Computed values

Tm4RhIn [F-43m] by DFT (r2SCAN) → interband ε2 (3 eV) 14, interband ε2 (5 eV) 7.8
C4H6N4O7 [P-1] by hybrid DFT (HSE06) → calculated band gap 3.46 eV
magnesium aluminum fluoride (MgAlF5) [Immm] by r2SCAN shifted to the HSE06 gap → refractive index at long wavelengths 1.36, electronic permittivity 1.85, refractive index at 589 nm 1.36, birefringence at long wavelengths 0.012, birefringence at 589 nm 0.012, Abbe number 140
Hg1 I2 O2 Pb2 [C2/m] by r2SCAN+rVV10 shifted to the HSE06 gap → refractive index at 589 nm (nearly perpendicular to the ab plane) 2.54, refractive index at 589 nm (along b) 2.62, refractive index at 589 nm (at 7° from a) 2.79